Simulation summary

Q: What does r2SCAN+rVV10 give for Y-substituted wurtzite GaN (16.7% cation-site substitution) ((0001) layer biaxially strained by -1%, one Ga40Y8N48 quasirandom cell, no configurational averaging)?
A: The mean Z* of Ga normal to the c axis is 2.65 e, the average cc component of the Born effective charge tensor of Ga is 2.77 e, the mean Z* of Y normal to the c axis is 3.25 e, the average cc component of the Born effective charge tensor of Y is 3.46 e, the mean Z* of N normal to the c axis is -2.75 e and the average cc component of the Born effective charge tensor of N is -2.88 e.

Q: What does HSE06 give for O on the P site (O_P) in GaP (charge-state-specific ground-state geometry) (remark: not checked against measurements)?
A: The formation energy relative to the unstrained crystal at -1.5% hydrostatic volume strain, defect charge 0 is -108 meV, the formation energy relative to the unstrained crystal at +1.5% hydrostatic volume strain, defect charge 0 is 100 meV, the ΔE_form (-1% strain, uniaxial stress ∥ [110], q = 0, most stable orientation) is -78 meV and the ΔE_form (+1% strain, uniaxial stress ∥ [110], q = 0, most stable orientation) is -4 meV.

Q: What does r2SCAN+rVV10 give for the etch step HF(g) → F (on 1 W) + H (on 2 W) (HF breaking its H-F bond) on bare W(110) surface (surface unit cell of 1.13 nm²)?
A: The difference in zero-point energy between the transition state and the adsorbed state (TS minus adsorbed) is -0.12 eV, the ΔZPE of the transition state relative to the separated reactants is -0.10 eV, the ΔZPE of adsorption before reaction is 0.02 eV and the zero-point vibrational energy correction to the reaction energy, separated reactants to product is -0.03 eV.

Q: What does TASK on r2SCAN geometries give for Si (Fd-3m) with As on 1.56% of the Si sites (7.7×10²⁰ cm⁻³) (periodic array of neutral dopants, at the undoped r2SCAN lattice, no spin-orbit coupling) (remark: not checked against measurements)?
A: The band velocity at the Fermi surface normalized to the undoped band's (corrected for the dopant array's band folding) is 0.97, the unfolded spectral weight at the Fermi level is 78 %, the arsenic admixture in the band at the Fermi energy is 6.0 % and the percentage contribution of the replaced atom to the undoped band at the Fermi level is 1.6 %.

Q: What does ωB97M-V//ωB97X-D3(BJ) give for the gas-phase dissociation MoMeF3⁻ → MoMeF2 + F⁻ (remark: not checked against measurements)?
A: The fragmentation energy at 0 K is 3.08 eV.

Q: What does optB88-vdW//rev-vdW-DF2 give for MoO(NH)Cl4_ads + H_ads → MoO(NH)Cl3_ads + HCl_ads on Mo2N(001) (β phase, Mo/N-terminated) (remark: this method puts whole depositions too far uphill)?
A: The ΔE_rxn (species adsorbed separately) is -0.48 eV.

Q: What does transition-state theory on r2SCAN+rVV10 (no better than guessing on published processes) give for the initial uptake of tricarbonyl(1,3-cyclohexadiene)ruthenium after the inhibitor bis(dimethylamino)dimethylsilane (100 Pa; a full layer wherever it stays) on bare TiN(100) surface relative to an amorphous Si3N4 surface with NH2 and NH densities of 4.3 and 4.3 nm⁻² (precursor pressure of 10 Pa) (remark: this method missed its lab check on sticking probabilities; first steps on ideal surfaces, not a film's selectivity; one patch of a glass that a learned potential made; the limits are for a further step that takes 1 s or no time; the slab has a lower form; this approach missed its lab check on selectivity; uptake on TiN(100) is rough)?
A: The lower limit of lg(r_TiN(100)/r_Si3N4) at 350 °C is 9.8 and the upper limit of the common logarithm of the ratio of the uptake rate on the (100) surface of TiN to that on Si3N4 at 350 °C is 11.9.

Task: estimate the r2SCAN+rVV10 result for non-polar orthorhombic (Pbcn) HfO2 with Ti on 6.25% of the cation sites (clamped to the polar phase's (001) plane at -1% biaxial strain, in its own lowest orientation, one quasi-random Hf30Ti2O64 cell).
Answer: volume per cation 36.13 Å³ and σ∥ (mean in-plane stress, tensile positive) 1.8 GPa